DFT results

Calculations on a neutral vacant Te site (site 2 of 7) in Ge2Sb4STe7 in Cm (42 atoms/cell) with rVV10 yield a calculated HOMO-LUMO energy gap ΔEHL of 0.000 eV.
Calculations on the (100) facet of SrRhCoSi2 (strontium rhodium cobalt silicide) in I-4m2 (4.0 Å thick layer) with HSE06 (remark: doubtful: it includes the strain energy of another functional's geometry) yield a surface energy per unit area of 1.65 J/m².
With r²SCAN, we obtain for S substituting for Cl in Cs2TaClBr5 in I4mm (1 in 4) a substitution energy E_sub of 0.18 eV.
With r²SCAN, we obtain for the (001) intermetallic CaCoGa4 surface in Pmma (20.3 Å thick layer) a work function of 3.18 eV.
With TM, we obtain for CuI2Br in P2_1/m a ΔEf of -0.32 eV per atom.
With r²SCAN, we obtain for the (11-20) intermetallic Co4Pd surface in R-3m (6.3 Å thick layer) a ⟨dNN⟩ of 2.381 Å, a slab thickness d between the centres of the outermost atoms of 5.573 Å and a separation of the closest pair of atoms of 2.293 Å.
Calculations on the (10-10) intermetallic Sr2Ni3 surface in P-3m1 (10.5 Å thick layer) with HSE06 (remark: doubtful: it includes the strain energy of another functional's geometry) yield a surface energy per unit area of 1.03 J/m².
With LDA, we obtain for intermetallic Au3Ag2 in I4/mmm a mean density of states in a window of roughly ±0.4 eV centred on EF of 0.253 states/eV per atom.